First-principles data

PBEsol run on B6C3SeS2, Se_S× center in a sheet, supercell of 36 atoms (remark: doubtful) finished: electron affinity = 3.72 eV
revPBE run on tetragonal ordered Mg0.5Zn0.5O (110) in #123, 8.5 Å thick layer finished: electron affinity = 2.93 eV
PBE+D3(BJ) run on rhombohedral ordered In0.5Ga0.5Se in #160, freestanding sheet, 1L (remark: doubtful) finished: electron affinity = 4.40 eV
r²SCAN run on monoclinic ordered MoTe1.5S0.5 in #8, freestanding sheet, 2L (remark: doubtful) finished: electron affinity = 3.71 eV
PBEsol run on Bi2Sb2SeSTe4, freestanding sheet finished: electron affinity = 4.45 eV
PBE0@PBE run on 2H-PbI2, freestanding sheet, 2L finished: electron affinity = 3.33 eV
optB88-vdW run on Sn2Ge2Se3Te in Pm, sheet, 1 layer (remark: doubtful) finished: electron affinity = 3.54 eV
PBEsol run on ferroelectric LiNbO3 (11-20) in #161, 5.1 Å thick layer finished: electron affinity = 2.79 eV; vs observed: LiNbO3 (R3c): electron affinity = 1.5 eV